First-principles data

CaScLiS3 [C2/m, monoclinic] by WC -> conduction-band effective mass 0.47 m_0
CdHgZn2S4 [R3m, rhombohedral], under uniaxial strain of -4.5% in the [11-20] direction by HSE -> average volume per atom 22.3 A^3/atom
MgPbBeSnTe4 [P2/m, monoclinic] by HSE -> theoretical electronic band gap 0.00 eV
Ba2Au [I4/mmm] by HSE (remark: without LO-TO splitting) -> highest optical phonon frequency at Γ 98 cm-1
Ba2AlTaO6 [Fm-3m], at 4 GPa by r²SCAN -> average volume per atom 12.4 A^3/atom
Co2HfSi2 [I4/mmm, tetragonal], applied [100]–[001] shear of +3.6% by r²SCAN -> mean NN distance 2.327 Å, shortest Hf nearest-neighbour distance 2.827 Å, longest Hf–neighbour distance in the first coordination sphere 3.080 Å
MoRu7 [P-6m2, hexagonal] by SevenNet-0 (machine-learned potential) (remark: without LO-TO splitting) -> highest optical phonon frequency at Γ 247 cm-1
Mo3B4 [Immm, orthorhombic] by WC -> electronic density of states near the Fermi level (within about 0.2 eV) 0.436 states/eV per atom
WTi2TaC4 [R3m, rhombohedral], keeping the WTi2VC4 lattice by GGA-PBEsol -> electronic density of states near the Fermi level (within about 0.2 eV) 0.314 states/eV per atom
KHg2AlS4 [I222], at 1 GPa by r²SCAN -> min. optical phonon freq. at Γ (imag. as negative) 40.45 cm-1, average high-frequency dielectric constant 5.167, mean long-wavelength refractive index 2.273
K2Ti2O5 [C2/m] by SevenNet-0 (machine-learned potential) -> formation energy -2.74 eV per atom
Hg4Se3Te [P3m1] by r²SCAN -> D_calc 7.802 g/cm3, mean NN distance 2.698 Å, cell length a 4.441 Å, unit-cell edge length c 14.54 Å, average distance from the Hg site to its 4 nearest neighbors 2.723 Å